When SrTiO2(TeO3) (P21/c) is calculated with DFT-r2SCAN, the volume is 13.8 Å³/atom.
When BeB4O6(OH)2 (P21) is calculated with DFT-HSE06, the theoretical E_g^dir is 9.68 eV.
When CaMn(PO4)2(11-2) surface (C2/m) is calculated with r2SCAN+U, the γ_surf is 0.79 J m⁻².
When Li3Pd12CuB2 (Cm) is calculated with DFT-r2SCAN, the theoretical band gap is 0.00 eV.
When CoGa2VTe6 (P3m1) is calculated with r2SCAN+rVV10, the ρ is 6.03 g/cc, the cohesive energy is 3.42 eV atom⁻¹ and the DOS at E_F is 0.177 per eV per atom.
We ran DFT-r2SCAN on Si3S4 (P212121) and found that its net magnetization is 0.00 μB/atom.
We ran DFT-r2SCAN on Mo3Mn(102) surface (P4/mmm) and found that its workfunction is 4.22 eV.
When PdTe2O5(100) surface (C2/c) is calculated with r2SCAN+rVV10, the γ_surf is 0.34 J m⁻².